Compound	System	Functional	Remark	Smallest-magnitude principal value of the ³¹P hyperfine tensor [MHz]	Intermediate-magnitude principal value of the ³¹P hyperfine tensor [MHz]	³¹P A-tensor principal component of greatest magnitude [MHz]
cubic GaP	Os atom occupying a Ga lattice site, charge 0, spin 1/2, about C3v symmetry, nucleus: P with 4 Ga at 2.36 Å, 5.88 Å from the atom with the most spin, mean of 3 alike	DFT-HSE06	the isotropic part lacks core polarization	39.2	40.1	49.8